Simulation summary

1. Ti4Ir5Cu (space group P4/mmm, tetragonal): DFT-r2SCAN N(EF) including spin-orbit coupling 0.67 per eV per atom, cohesive energy with SOC 6.22 eV atom⁻¹
2. Ca2Pt7Al12 (space group P-6, hexagonal): DFT-r2SCAN N(EF) including spin-orbit coupling 0.33 per eV per atom, cohesive energy with SOC 4.97 eV atom⁻¹
3. AcN2 (space group C2/c, monoclinic): DFT-r2SCAN N(EF) including spin-orbit coupling 0.55 per eV per atom
4. MnIr2Al8 (space group Immm, orthorhombic): DFT-r2SCAN N(EF) including spin-orbit coupling 0.15 per eV per atom, cohesive energy with SOC 4.64 eV atom⁻¹